Computed values

compound & case & theory & remark & initial-state Ga 1s binding-energy shift (relative to its element's mean in the defect-free film) [eV] & initial-state Ga 1s binding-energy shift (relative to the same atom without the defect) [eV] \\
\hline
InGaZnO$_4$ (amorphous, low density, 5.24 g/cm³) & Ga atom (bonded to 4 O; 3.94 Å from the defect) at an O vacancy holding one H (charge -1; as H on metal; the missing O was bonded to 2 In and 2 Zn; nearest metals In at 1.5 Å, In at 2.1 Å, Zn at 2.5 Å, Zn at 2.6 Å and Ga at 3.9 Å) & r²SCAN & not checked against measurements; a learned potential made the glass; metals trap two of the electrons, and in HSE06 such forms are almost never as stable as charge +1; without the cell's charged background, about 0.2 eV higher per unit of positive charge; with the core hole its sign may differ & -0.03 & -0.10 \\